Calculated properties

Compound & Space group & System & Method & Remark & Result \\
\hline
rhombohedral ordered Mg0.8Zn0.2S & R3m, rhombohedral & +1.5% axial strain in the [11-20] direction & HSE03 & - & theoretical smallest direct gap 3.581 eV \\
rhombohedral HfTiSnS6 & R-3, rhombohedral & +2.25% axial strain in the [11-20] direction & r2SCAN+D3(BJ) & - & theoretical smallest direct gap 0.940 eV \\
CsInBiH & P3m1 & +2% biaxial strain in the (0001) plane, other dimensions held & sX-LDA & doubtful: the gap is so narrow that the bands may be crossed or inverted & theoretical smallest direct gap 0.019 eV \\
monoclinic SrMg4O5 & C2/m, monoclinic & under biaxial strain of +4.5% in the (001) plane & PBEsol & - & theoretical smallest direct gap 3.312 eV \\
trigonal CaAg2S2 & P-3m1, trigonal & at p = 20 GPa & evGW@r2SCAN & - & theoretical smallest direct gap 2.346 eV; median energy of the optical transitions 6.895 eV \\
orthorhombic Pb3SnS4 & Cmmm, orthorhombic & at p = 1.5 GPa & PBE0 & doubtful: the run may have ended in a false, metastable or unconverged electronic or spin state & theoretical smallest direct gap 0.507 eV \\
monoclinic B7N2P2As3 & Cm, monoclinic & - & r2SCAN+rVV10 & - & theoretical smallest direct gap 1.314 eV \\
tetragonal ZrSnSe2S2 & P-4, tetragonal & at p = 6 GPa & LDA & - & theoretical smallest direct gap 0.755 eV \\
rhombohedral In2SnI6 & R3, rhombohedral & - & B3PW91 & - & theoretical smallest direct gap 2.691 eV \\
triclinic C7H5Br2NO2 & P-1, triclinic & - & B3LYP & - & theoretical smallest direct gap 4.218 eV \\
K2BaSiSe4 & I-42m & - & HSE06 & - & theoretical smallest direct gap 3.421 eV \\
orthorhombic cesium lead bromide & Pnma, orthorhombic & -2% axial strain in the [001] direction & LAK & - & theoretical smallest direct gap 3.517 eV \\